Simulation summary

Li on Mg's site next to Ti on Mg's site in MgO (Fm-3m) (charge 0, spin 1/2, about Cs symmetry, nucleus: Mg with 6 O at 2.07 to 2.13 Å, 2.96 Å from the atom with the most spin, mean of 2 alike) was studied in hybrid DFT (HSE06) (remark: the isotropic part lacks core polarization), where its isotropic ²⁵Mg hyperfine coupling a equals -0.48 MHz and its axial ²⁵Mg hyperfine coupling b (A∥ = a + 2b) equals -0.17 MHz.